* V4AgGaC2(11-20) surface (#187), 7.2 Å film: DFT (r2SCAN) surface energy 2.72 J m⁻²
* Zr2NiAsP(11-20) surface (#194), 7.6 Å film: DFT (r2SCAN) mean nearest-neighbour (NN) spacing 2.448 Å, height difference between the highest and lowest nuclei in the film 6.259 Å, smallest interatomic separation 2.103 Å
* Ti3Te (#223), neutral titanium vacancy, 32-atom cell, Ti-rich: PET-OMat-S (machine-learned potential) formation enthalpy 0.94 eV
* WRu5Si4 (#123), palladium replacing ruthenium (8-fold site), 20% Pd: hybrid DFT (HSE06) (remark: doubtful) density of states within about 0.4 eV of the Fermi energy 0.277 states/eV per atom
* LaCu5 (#216), neutral hydrogen at an interstitial site, 24-atom cell, La-rich: DFT (r2SCAN) formation enthalpy -0.07 eV
* VIr6Rh (#123), iron replacing iridium (next to 8 Ir and 4 Rh), 1 in 24: r2SCAN+rVV10 substitution energy E_sub -0.05 eV
* TaMoSi (#62): optB86b-vdW density of states within about 0.4 eV of the Fermi energy 0.666 states/eV per atom
* c-BAs, copper replacing boron, 1 in 27: DFT (r2SCAN) (remark: doubtful) substitution energy E_sub 2.18 eV
* FeRuCo8Cu6 (Fmmm): DFT (PBEsol) volume 11.0 Å3/atom
* BaPtAl2 (R3m), (11-20) surface, 4.4 Å film: DFT (PBEsol) work function Φ 3.28 eV
* Ta2WMn(110) surface (#123), 4.4 Å film: TASK (remark: doubtful) work function Φ 4.32 eV
* WRu2Zn (Fm-3m), neutral Zn-on-W antisite, 32-atom cell: PBEsol+DMFT largest local d moment surviving at long times in the paramagnet 0.031 Bohr magnetons, highest instantaneous on-site magnetic moment of the d electrons 1.466 Bohr magnetons